formula, case, theory, remark, quadrupole coupling constant C_Q of ¹¹⁵In [MHz]
reduced-density amorphous InGaZnO4 (ρ = 4.75 g cm⁻³), "In atom (bonded to 5 O; 3.01 Å from the defect) at interstitial H (charge -1; as a hydroxyl; nearest metals Ga at 2.4 Å, In at 2.5 Å, Zn at 2.7 Å, In at 2.9 Å and In at 3.0 Å)", HSE06 on r2SCAN geometries, "such values missed their lab check, which had only other elements; a learned potential made the glass; metals trap two of the electrons, and in HSE06 such forms are almost never as stable as charge +1", 316